Simulation summary

[HSE06@PBE] trigonal Mg3SSeTe in P3m1, No. 156, uniaxially strained by +0.5% along [11-20]: calculated direct band gap = 2.153 eV
[hybrid DFT (HSE06)] trigonal AgLaOTe in P3m1, No. 156: calculated direct band gap = 0.392 eV
[hybrid DFT (HSE06)] orthorhombic Hf2TiO6 (hafnium titanium oxide) in Immm, No. 71, at the lattice parameters of Hf2ZrO6: calculated direct band gap = 2.984 eV
[revPBE] trigonal ordered In0.5Al0.5N in P3m1, No. 156, -1% (0001) biaxial strain: calculated direct band gap = 0.853 eV [experiment: In0.5Al0.5N (alloy, wurtzite, P63mc): optical gap = 2.56 eV (film, sputtered on sapphire, degenerate n-type 10^20-10^21 cm-3, Burstein-Moss shifted)]